Calculated properties

* aqueous C6H22N4⁴⁺, singlet, protonated at amine N ×4; ligand, in any protonation state: triethylenetetramine: ωB97M-V/SMD//B3LYP-D4 with 12 explicit outer waters average summed intrinsic atomic orbital charge of the outer-sphere waters 0.55 e
* CH5N in an aqueous medium, singlet; ligand, in any protonation state: methylamine: ωB97M-V/SMD//B3LYP-D4 with 12 explicit outer waters average summed intrinsic atomic orbital charge of the outer-sphere waters -0.13 e
* [VO(OH)(H2O)4]⁺ dissolved in water, S = 1/2 state in an octahedral environment: ωB97M-V/SMD//B3LYP-D4 with 12 explicit outer waters average summed intrinsic atomic orbital charge of the outer-sphere waters 0.35 e